First-principles data

* 4H-carborundum, Be–Ga defect pair (Be(Si)–Ga(Si)), 4H polytype, charge 0, spin 1/2, on the hexagonal site of Si and the hexagonal site of Si, about C1 symmetry, nucleus: Be with 3 C at 1.78 to 1.89 Å, part of the defect, 1.89 Å from the atom with the most spin: PBEsol on HSE06 geometries (remark: not fully relaxed; probably depends on the cell's size) ⁹Be isotropic hyperfine interaction constant a 0.55 MHz, ⁹Be dipolar HFC constant A_dip (A∥ = A_iso + 2A_dip) -0.61 MHz, CQ(⁹Be) 1.22 MHz, net spin within the atom's Voronoi cell 0.022 electrons
* hexagonal gallium mononitride, B–Be defect pair (B(Ga)–Be(Ga)), charge 0, spin 1/2, about Cs symmetry, nucleus: Be with 3 N at 1.70 to 1.71 Å, part of the defect, 2.83 Å from the atom with the most spin: r2SCAN on HSE06 geometries ⁹Be isotropic hyperfine interaction constant a 0.80 MHz, ⁹Be dipolar HFC constant A_dip (A∥ = A_iso + 2A_dip) -0.42 MHz, CQ(⁹Be) 2.07 MHz, net spin within the atom's Voronoi cell 0.004 electrons